Calculated properties

| Formula | Symmetry | Case | Functional | Remark | Result | measured |
|---|---|---|---|---|---|---|
| VMnGa | I4mm | +1.5% uniaxial strain along [001], other dimensions held | PET-OMat-S (machine-learned potential) | - | elastic strain energy 1.650 meV per atom; σ_uniaxial (tensile > 0) 2.782 GPa | - |
| In6S2SeTe3 | P1 | - | rVV10 | - | electron effective mass m* 0.18 m₀ | - |
| Al2FeRh | P4/mmm | - | MACE-MPA-0 (machine-learned potential) | - | incompressibility 195 GPa | - |
| MgTe3Zn2 | C2221 | at the lattice parameters of CdZn2Te3 | HSE | - | calculated minimum direct band gap 2.410 eV | - |
| Cs2KInI4 | P2/m | - | GGA-PBEsol | - | calculated energy band gap 2.7 eV | - |
| Ge9Si | Cm | - | r²SCAN | - | ΔE_f 0.0 eV/atom | - |
| Ga2NiZr6 | P-62m | at 4 GPa | optB88-vdW | - | mean atomic volume 19 Å^3/atom | - |
| AlCaRhSi2 | I-4m2 | - | GGA-PBEsol | - | incompressibility 115 GPa | - |
| CsLi5Bi2 | P3m1 | - | PET-MAD-S 1.6 (machine-learned potential) | - | mean atomic volume 29 Å^3/atom | - |
| Au2Pt3Rh3Zn4 | I4/mmm | -2.4% uniaxial strain parallel to [001] | SevenNet-0 (machine-learned potential) | - | elastic strain energy 0.585 meV per atom; σ_uniaxial (tensile > 0) -0.530 GPa | - |
| Ca4As2ClBr | P2/m | - | HSE12s | - | calculated minimum direct band gap 2.116 eV; harmonic average of the effective mass of holes over crystal directions 0.605 m₀ | - |
| CuPd2Sn4 | R-3m | +1.6% isotropic strain within the (10-10) plane | HSE12 | - | calculated energy band gap 0.0 eV | - |
| Al2AsGaInPSb2 | P1 | - | GGA-PBEsol | - | ΔE_f -0.2 eV/atom | - |
| orthorhombic O3Sb2 | Pccn | - | GGA-PBEsol | - | ΔE_f -1.3 eV/atom | formation enthalpy -692.45 kJ/mol (valentinite (orthorhombic), 298 K) |
| K4PdPtS4 | Cm | - | r²SCAN | - | highest phonon frequency at q = 0 for the cell used in the calculation 351.5 1/cm; alloy formation enthalpy from the Cmc21 parent compounds K2PdS2 and K2PtS2 0.019 meV per atom | - |
| RuCuBi2O6 | R3 | at 2 GPa | r²SCAN | not the ground state | highest spin moment of any atom 1.398 Bohr magnetons | - |
| B2C8HgN8 | P-3m1 | under biaxial strain of +3% in the (0001) plane, other dimensions fixed | PET-MAD-S 1.6+D3(BJ) (machine-learned potential) | - | lowest zone-center optical phonon frequency (negative if imaginary) 59.00 1/cm | - |
| Al2CaO6Zr | R3 | - | GGA-PBEsol | - | lowest zone-center optical phonon frequency (negative if imaginary) 166.0 1/cm; direction-averaged optical dielectric constant 4.164; long-wavelength index of refraction (isotropic average) 2.041; refractive index difference n_e − n_o -0.069 | - |
| B2GaO3S3Sr | P1 | - | SevenNet-0 (machine-learned potential) | doubtful: it relaxed to a cell whose proportions differ from the given one's by over 8% | ΔE_f -1.5 eV/atom | - |
| Ag3AuTi2 | P4mm | at the lattice parameters of Sc2AuAg3 | HSE | - | density of states within about 0.2 eV of the Fermi energy 0.351 states/eV per atom; electron spin polarization in an energy window around E_F 8.99 %; highest spin moment of any atom 0.973 Bohr magnetons | - |
| Al2As7Ga2In3 | I-4m2 | - | GFN1-xTB (tight binding) | doubtful: the cell isn't fully relaxed | mean atomic volume 24 Å^3/atom | - |
| Ga2B2AsPSb2 | C2 | - | GGA-PBEsol | - | longitudinal acoustic velocity (polycrystalline average) 5.530 km/s; aggregate shear-wave velocity V_S 3.313 km/s; elastic-constant Debye temperature T_D 406.8 K | - |
| AlZn | I41/amd | - | HISS | - | calculated energy band gap 0.0 eV | - |
| Ba2LaO6Ta | C2/m | -2% isotropic strain within the (001) plane | GGA-PBEsol | - | static k value 34 | unstrained Ba(La0.5Ta0.5)O3 (alloy): static permittivity 27.1 (ceramic, at 8.7 GHz) |